Simulation summary

compound & system & theory & remark & result \\
\hline
adsorbate-free Ni (111) facet & Cl atom (bonded to 3 Ni of the surface) of reacted MoO2Cl2 (split into ClMoO2 (on Ni) and Cl (on Ni)), 1.20 nm⁻² coverage & r2SCAN on r2SCAN+rVV10 geometries & other products may be lower & Bader charge of Cl (ground state) -0.49 e; Bader charge of Cl (with the core hole, counting its charge) -0.03 e; adsorbate's gain of Bader electrons with the core hole (which overstates the charge transfer) 0.61 \\
unfunctionalized (0001) face of hexagonal La$_2$O$_3$ & Cl atom (in Cl2HSi; bonded to Si, and to La of the surface; one of 2 alike) of reacted SiHCl3 (split into Cl2HSi (on La and O) and Cl (on La)), 0.83 nm⁻² coverage & r2SCAN on r2SCAN+rVV10 geometries & other products may be lower & Bader charge of Cl (ground state) -0.77 e; range of the initial-state Cl 2p3/2 shifts over the like atoms (highest less lowest) 0.14 eV \\